PET-MAD-S 1.6 (machine-learned potential) predicts that Zr₃CuP [Cmcm] has a V/N of 19.7 Å^3/atom.

hybrid DFT (HSE06) gives PdRu₇Ge₄ [P-3m1] a net magnetization of 0.23 μ_B/atom.

DFT (PBEsol) gives SrRhH₆ [R-3m] a frequency of the lowest Γ-point optical mode (negative values denote imaginary frequencies) of -1267 1/cm.

hybrid DFT (HSE06) gives PbZn₂O₃ [Immm] (at the lattice parameters of BaZn₂O₃) a calculated minimum vertical band gap of 2.963 eV, a G_H of 40.18 GPa, an E_Hill of 107.2 GPa, a Poisson's ratio from the Hill-averaged bulk and shear moduli of 0.334, a longitudinal wave speed c_L in a polycrystal of 4.482 km/s and a polycrystalline transverse sound velocity of 2.237 km/s.

hybrid DFT (HSE06) predicts that chromium antimonate [Cmmm] has a calculated E_g of 2.50 eV.

DFT (r2SCAN) gives CoAuCuIn₃ [P-3m1] a DOS within ~0.4 eV of E_F of 0.573 states/eV per atom.

MACE-MPA-0 (machine-learned potential) predicts that Mg₂Cd₂S₃Se [Pmm2] has a V/N of 25.6 Å^3/atom.

DFT (r2SCAN) predicts that Ti₃Ru₄Pt₂Al₃ [P-3m1] (remark: doubtful: the average over energy may be far from the value at the Fermi level itself, and can even change the other way) has a DOS within ~0.4 eV of E_F of 0.427 states/eV per atom.

DFT (r2SCAN) predicts that AgCuHgSnTe₄ [I-4] (uniaxial strain ε = -3% along [100]) has a c of 12.66 Å, a density ρ of 6.528 g/cm^3, a mean nearest-neighbor separation of 2.658 Å, a distance from mercury to the closest atom in its first coordination shell of 2.858 Å, a longest Hg–X distance (X = first-shell neighbor) of 2.859 Å and a mean lateral strain ε_lat of 1.209 %.

DFT (PBEsol) predicts that FeNi₉Zn₂ [P4/mmm] (-3% biaxial strain parallel to (001), zero out-of-plane strain) has a mean nearest-neighbor separation of 2.406 Å, a distance from nickel to the closest atom in its first coordination shell of 2.406 Å and a longest Ni–X distance (X = first-shell neighbor) of 2.471 Å.

hybrid DFT (HSE06) predicts that RhSbSe4 [C2/m] has a calculated E_g of 0.27 eV.

MACE-MPA-0 (machine-learned potential) predicts that Ti₆Ga₂O [Fm-3m] has a longitudinal wave speed c_L in a polycrystal of 6.295 km/s, a polycrystalline transverse sound velocity of 2.925 km/s and a θ_D from the mean sound velocity of 396.8 K.

HSE06+BSE predicts that ZrNCl [P4/nmm] (on the lattice of UNCl) has an E_b (lowest direct exciton) of 0.301 eV, a first bright exciton energy E_X of 3.046 eV and an index of refraction at 589 nm (excitons included) of 2.741.

DFT (PBEsol) gives Y₃NiZn₂Al₃ [P-62m] a V/N of 19.0 Å^3/atom.

MS2 predicts that Ba2CaTaO6 [C2/m] (+1% biaxial strain in the (001) plane) has a calculated E_g of 0.00 eV.

MACE-MPA-0+D3(BJ) (machine-learned potential) predicts that perovskite magnesium metagermanate [Pnma] has an incompressibility of 197 GPa. Experimentally, it has a bulk modulus of 229 GPa (perovskite).